Calculated properties

[r²SCAN] amorphous In-Ga-Zn oxide (In:Ga:Zn = 3:2:1), 12 non-hydroxyl O atoms (those within 4 Å of the defect) at interstitial H (charge -1; as a hydroxyl; nearest metals Ga at 2.3 Å, Ga at 2.5 Å, In at 2.6 Å, In at 3.1 Å and In at 3.2 Å) (remark: not checked against measurements; a learned potential made the glass; metals trap two of the electrons, and in HSE06 such forms are almost never as stable as charge +1; includes a lasting rearrangement of the glass; without the cell's charged background, about 0.2 eV higher per unit of positive charge): mean initial-state chemical shift in O 1s binding energy with respect to the same sites in the defect-free host = -0.22 eV
[r²SCAN] a-In–Ga–Zn–O with cation ratio In:Ga:Zn = 2:3:1, 19 O atoms (those within 4 Å of the defect) at an O vacancy with one H 3.9 Å away (charge -1; as H on metal; the missing O was bonded to 1 In, 2 Ga and 1 Zn; the metals nearest to the vacant site are Zn at 1.5 Å, Ga at 1.8 Å, Ga at 2.1 Å, Zn at 2.6 Å and In at 3.6 Å) (remark: not checked against measurements; a learned potential made the glass; metals trap two of the electrons, and in HSE06 such forms are almost never as stable as charge +1; without the cell's charged background, about 0.2 eV higher per unit of positive charge): mean initial-state chemical shift in O 1s binding energy with respect to the same sites in the defect-free host = -0.07 eV
[r²SCAN] amorphous In-Ga-Zn oxide (In:Ga:Zn = 1:1:2), 11 non-hydroxyl O atoms (those within 4 Å of the defect) at interstitial H (charge -1; as a hydroxyl; nearest metals Zn at 2.4 Å, Zn at 2.4 Å, Zn at 2.5 Å, Zn at 2.8 Å and In at 2.9 Å) (remark: not checked against measurements; a learned potential made the glass; it may ionize in a larger cell; metals trap two of the electrons, and in HSE06 such forms are almost never as stable as charge +1; includes a lasting rearrangement of the glass; without the cell's charged background, about 0.2 eV higher per unit of positive charge): mean initial-state chemical shift in O 1s binding energy with respect to the same sites in the defect-free host = -0.01 eV
[r²SCAN] amorphous Ga-Zn oxide (Ga:Zn = 1:1), 11 O atoms (those within 4 Å of the defect) at an O vacancy (charge 0; the missing O was bonded to 2 Ga and 1 Zn; nearest metals Ga at 1.5 Å, Ga at 1.6 Å, Zn at 2.3 Å, Zn at 3.3 Å and Ga at 3.6 Å) (remark: not checked against measurements; a learned potential made the glass): mean initial-state chemical shift in O 1s binding energy with respect to the same sites in the defect-free host = 0.00 eV